RPBE predicts that Ru self-diffusion along the Σ13 (31-40)[0001] symmetric tilt grain boundary in hcp Ru (remark: the same calculation in r2SCAN missed its lab check; may depend on the cell's width) has a diffusion barrier of the Ru self-interstitial along [5-720] of 0.85 eV. transition-state theory on r2SCAN+rVV10 gives the reaction O-H* + HfCl4 → O-HfCl3* + HCl on methylated a-SiO2 representing SiOCH, with surface densities of 2.8 nm⁻² for Si-CH3 and 1.4 nm⁻² for OH (1.45 nm² supercell, gas pressure 10 Pa) (remark: this method missed its lab check on sticking probabilities; one patch of a glass that a learned potential made; the slab may have a lower form) an Arrhenius activation energy of the reaction from the adsorbed state at 250 °C of 0.56 eV, a log10 of the prefactor of the reaction from the adsorbed state in s⁻¹ at 250 °C of 12.4, a log10 of the surface reaction rate constant relative to the adsorbed state, k in s⁻¹, T = 250 °C of 7.0, a log10 kr (reverse reaction, kr in s⁻¹) at 250 °C of 9.4 and a lg of the reactive collision probability at the surface at 250 °C of -1.4. DFT (r2SCAN) predicts that a-In-Ga-Zn-O (In:Ga:Zn = 1:3:2) containing an O_i defect (charge 0, as a peroxide ion, with O bonded to Ga at 1.96 Å, Zn at 2.13 Å, and O bonded to Ga at 1.94 Å, Ga at 2.19 Å) (remark: a learned potential made the glass) has a d(O–O) of 1.480 Å, a largest harmonic vibrational wavenumber with only the defect atoms free to move of 887 1/cm and a mean q_Bader of that O of -0.71 e. r2SCAN+rVV10 gives polar orthorhombic (Pca21) HfO2 with La on 6.25% of the cation sites and Ta on 6.25% of the cation sites (cell and ions relaxed to zero stress, single Hf28La2Ta2O64 SQS cell) an average Z*_Born(La) of 4.33 e, an average Z*_Born(Hf) of 5.22 e, an average Z*_Born(Ta) of 6.19 e and an average Z*_Born(O) of -2.61 e. DFT (r2SCAN) gives interstitial Cl in amorphous InGaZnO4 of low density (4.75 g/cm³) (charge -1, as a chloride ion, with Cl bonded to Zn at 2.25 Å, Zn at 2.67 Å) (remark: a learned potential made the glass) a largest harmonic vibrational wavenumber with only the defect atoms free to move of 242 1/cm and a Bader charge on that Cl atom of -0.67 e. transition-state theory on rev-vdW-DF2//r2SCAN+rVV10 gives the reaction aniline → NHPh* + H* (by N-H scission) on clean Rh(111) (0.99 nm² supercell, gas pressure 10 Pa) (remark: this method missed its lab check on sticking probabilities; assumes that the H is carried off; its electronic state is in doubt; r2SCAN+rVV10's magnetism here may be an artefact) a log10 of the net rate per site in s⁻¹ at 150 °C, ignoring competing reactions of 3.1, a log10 of the net rate per site in s⁻¹ at 250 °C, ignoring competing reactions of 4.3, a log10 of the net rate per site in s⁻¹ at 350 °C, ignoring competing reactions of 4.3 and a log10 of the net rate per site in s⁻¹ at 450 °C, ignoring competing reactions of 4.3. r2SCAN+rVV10 gives MoF6 adsorbed on bare cubic TaN(100), distorted (1.54 nm² cell) (remark: not checked against measurements; a structure isn't fully relaxed; the ideal slab's distortion is peculiar to this cell) an energy of molecular adsorption, with negative values meaning bound of -5.88 eV. DFT (r2SCAN) gives a Si dangling bond (backed by two Si and one Ge) with added H near the interface of HfO2/SiO2 on Si0.5Ge0.5(001) strained to Si (0.6 Å into the Si0.5Ge0.5 from interface 1, the upper (001) face of Si0.5Ge0.5 against SiO2) (remark: one site in one model; shallow levels aren't counted; a lower structure may be missing) a lowest-energy charge state over the entire Si0.5Ge0.5 bandgap of 0.00 e. DFT (r2SCAN) gives a Zn atom (neighbours O at 1.95, 1.99, 2.04 and 2.09 Å; nearest metal Zn at 2.80 Å; 2.08 Å from the defect) at an O vacancy (charge +1; the missing O was bonded to 2 In and 1 Zn; nearest metals In at 2.0 Å, Zn at 2.1 Å, In at 2.2 Å, In at 3.1 Å and In at 3.3 Å) in a-InZnO (In:Zn = 1:1) (remark: a learned potential made the glass; it may ionize in a larger cell; this form is never the stable one in HSE06) a s-channel spin population in the atom's projector augmented-wave sphere of 0.004 electrons, an α minus β p-electron population in the atom's PAW sphere of 0.006 electrons and a d spin density integrated over the atom's PAW sphere of 0.006 electrons. HSE06 at r2SCAN's lattice gives the Zr–Si complex (Zr(Hf)–Si(Hf)) in ferroelectric orthorhombic HfO2 (C1-symmetric defect with net charge -2) a length of the shortest Si–O bond at the defect center of 1.749 Å. DFT (r2SCAN) predicts that one Cl atom captured by the Os monovacancy in AlOs [Pm-3m, No. 221] (Cl coordinated by 8 Al and 5 Os, vacancy formation energy included, Cl referenced to Cl2 gas and removed Os to elemental Os) (remark: not checked against measurements) has a solution energy without ZPE correction of 3.04 eV and a ZPE-corrected solution energy of 3.05 eV. r2SCAN with semicore states gives a Zn atom (bonded to 4 O at 1.89 to 2.09 Å) in amorphous phase of In-Ga-Zn-O with 4:2:3 cation stoichiometry (pristine structure from quench run 6) (remark: such values missed their lab check; a learned potential made the glass) a ⁶⁷Zn quadrupolar coupling constant C_Q of 19.4 MHz. DFT (r2SCAN) predicts that an Al atom dissolved interstitially in amorphous Sc2O3 (q = +1, ensemble mean over amorphous models, lowest-energy site in each) (remark: this method missed its lab check; a learned potential made the glass; charge or spin leaves the guest in some cells) has a nearest-neighbor distance of Al of 1.76 Å. ωB97M-V//r2SCAN+rVV10 predicts that trichloro(propyl)silane adsorbed on a-Al2O3 with an OH site density of 7.2 sites/nm² (cell footprint 1.11 nm²) (remark: not checked against measurements; includes a surface proton's move; one patch of a glass that a learned potential made; the slab has a lower form) has an energy of molecular adsorption, with negative values meaning bound of -1.09 eV. rev-vdW-DF2 on r2SCAN+rVV10 geometries predicts that the reaction Si-CH3 + HCl → Si-Cl + CH4 of one molecule with one Si-CH3 bond in hydrogenated amorphous silicon carbonitride (a-SiCN:H, 39 at.% H, Si36N22C28H54 cell) (via the lowest-energy TS located among the bonds studied) (remark: barely checked against measurements; the glass is a bond-switching model; probably about 0.2 eV too low, to judge by coupled cluster on molecules; a higher saddle may lie on the way) has an activation energy relative to the molecule's lowest-energy state next to the bond of 0.83 eV. ωB97M-V//ωB97X-D3(BJ) gives the gas-phase dissociation MoO2Cl2(OMe2)⁻ (in loosely held pieces) → MoO2Cl2⁻ + Me2O (remark: not checked against measurements) a D(0 K) of 0.25 eV. r2SCAN ΔSCF on HSE06 geometries gives an O atom (bonded to 2 Si at 1.64 to 1.66 Å with an angle of 138°; 2.1 Å into the amorphous SiO2 from the interface) in a stack of structural model 2 of the SiO2 film on Si3N4 (remark: atoms' shifts narrowly missed their lab check; one small model of the interface) a ΔEB(O 1s) referenced to the average line position inside the a-SiO2 layer of -0.23 eV. r2SCAN+rVV10 gives H_S in free-standing monolayer 2H-WS2 (remark: a lower bound, as the guest's own compounds aren't counted; not checked against measurements) a defect formation energy in the neutral charge state, W-rich limit, H2 gas as the H reservoir of 1.65 eV and a defect formation energy in the neutral charge state, S-rich limit, H2 gas as the H reservoir of 2.92 eV. harmonic transition-state theory on optB88-vdW//rev-vdW-DF2 predicts that the reaction CHC(O)CHC* → CCHCO* + CH* on Mo(110) (remark: the same calculation in rev-vdW-DF2 missed its lab check on barriers) has a log10(k1/s⁻¹), forward step, T = 200 °C of 6.6, a log10(k1/s⁻¹), forward step, T = 300 °C of 7.8, a log10(k1/s⁻¹), forward step, T = 400 °C of 8.7 and a log10 of the backward rate constant in site⁻¹ s⁻¹ at 300 °C and unit coverages of 1.8. hybrid DFT (HSE06) predicts that Cu on the Ti site (Cu(Ti)) in rutile (TiO2) (charge -2, spin 1/2, about C2h symmetry, nucleus: Ti with 6 O at 1.85 to 2.12 Å, 3.44 Å from the atom with the most spin, mean of 2 alike) has a Voronoi spin population of the atom of 0.008 electrons, a net p-electron spin within the atom's projector augmented-wave sphere of 0.001 electrons and a d-projected spin magnetization within the atom's PAW sphere of 0.009 electrons. r2SCAN+rVV10 gives tetragonal (P42/nmc) Hf0.5Zr0.5O2 with W on 6.25% of the cation sites and compensating vacancies on 3.12% of the cation sites (stress-free, one quasi-random Zr15Hf14W2O64 cell) (remark: not checked against measurements; the tetragonal cell is distorted, and is tetragonal only on average) an average ion-clamped dielectric constant ε∞ of 4.93. r2SCAN+rVV10 predicts that the band of the antisymmetric Si-Cl stretch of Cl bonded to Si (one mode per cell) at the reacting site after the step SiCl2(g) → SiCl2* (at the two atoms of one dimer (bare Ge and bare Ge)) on otherwise H-passivated Si(001)-(2×1) surface (cell covering 2.4 square nanometres) (remark: the product may have lower forms) has an average length of the stretching bonds of 2.049 Å and a Cartesian harmonic force constant k coupling the two atoms along their bond of 14.9 eV/Å². PBE0-D3(BJ) gives the gas-phase reaction TeCl(NHtBu) → TeCl + NHtBu a reactant Te-N distance to the leaving group of 1.961 Å, a sum of Wiberg-Mayer bond orders to the leaving ligand of 1.04, an inverse compliance constant of the breaking bond of 317 N/m, a Bader charge of the leaving ligand in the reactant of -0.38 e and an unrelaxed electronic dissociation energy of 265 kJ/mol. DFT (r2SCAN) predicts that Se on the C site (Se(C)) in beta-SiC has a nearest-neighbor Se-Si distance (charge state +2) of 2.22 Å and a Se off-site displacement, q = +2 of 0.00 Å. RPBE//rev-vdW-DF2 gives the reaction Al(Me-amd)(CH3)2* → Al(CH3)2* + Me-amd* on Al/Ni-terminated NiAl(110) (Me-amd: N,N'-dimethylacetamidinate) (remark: the reactant is unbound in this method, so this means little) a barrier height from the adsorbed reactant to the transition state of 0.30 eV. DFT (r2SCAN) gives an In atom (bonded to 5 O; 2.25 Å from the defect) at an O vacancy (charge +2; the missing O was bonded to 2 In and 1 Ga; nearest metals In at 2.3 Å, Ga at 2.4 Å, In at 2.4 Å, In at 2.7 Å and Ga at 3.5 Å) in amorphous phase of In-Ga-Zn-O with 2:1:1 cation stoichiometry (remark: not checked against measurements; a learned potential made the glass; includes a lasting rearrangement of the glass; without the cell's charged background, about 0.2 eV higher per unit of positive charge; with the core hole its sign may differ) an In 1s binding energy shift in the initial-state approximation, relative to the In mean in the pristine film of -0.28 eV and an initial-state ΔBE(In 1s) vs. the same atom without the defect of -0.14 eV. r2SCAN+rVV10 gives Au/W(110) (single adatom) (remark: this method missed its lab check on metal adatoms) an adsorption energy relative to the free atom (negative = bound) of -4.223 eV. ωB97M-V//PBE0-D3(BJ) gives the gas-phase reaction [Ge(NEtMe)2]2 → 2 Ge(NEtMe)2 (remark: not checked against measurements) a dissociation enthalpy (T = 298 K) of 77.2 kJ/mol, a reaction Gibbs energy, ΔrG, at T = 298 K and p = 1 bar of 16 kJ/mol, a reaction Gibbs energy, ΔrG, at T = 500 K and p = 1 bar of -26 kJ/mol and a reaction Gibbs energy, ΔrG, at T = 700 K and p = 1 bar of -67 kJ/mol. transition-state theory on HSE06-D3(BJ)//r2SCAN+rVV10 predicts that (1,3-cyclohexadiene)(p-cymene)ruthenium adsorbed on AlN(0001), with NH2 on three in four of the top Al atoms and NH3 on the rest (1.00 nm² cell) (remark: not checked against measurements; crowded by its periodic images; the polar slab has an unscreened field) has an Arrhenius activation energy Ea,des for desorption of the intact molecule, T = 250 °C of 0.85 eV, a log10 k_des (k_des in s⁻¹) for desorption of the intact molecule at 150 °C of 7.7, a log10 k_des (k_des in s⁻¹) for desorption of the intact molecule at 250 °C of 9.7, a log10 k_des (k_des in s⁻¹) for desorption of the intact molecule at 350 °C of 11.0 and a log10 k_des (k_des in s⁻¹) for desorption of the intact molecule at 450 °C of 11.9. one-shot HSE06 on r2SCAN+rVV10 orbitals and geometries gives an unsupported (110) nanosheet comprising 8 cationic layers of orthorhombic Pca21-ZrO2 (polar axis along c, 1 HF adsorbed on each surface per 37 Å² cell) (remark: not checked against measurements; sensitive to the arrangement of H) an ionization energy shift with respect to the bare film (referenced to the bulk band edge, average of both faces) of 1.42 eV. HISS predicts that oxygen vacancy (V_O) in a-In2O3 (180-atom model no. 5, EF = E_CBM, chemical potential from ½O2) (remark: a learned potential made the glass; not checked against measurements) has a ΔEf(min) + ΔEm(long-range) for charge state +2 of 2.86 eV.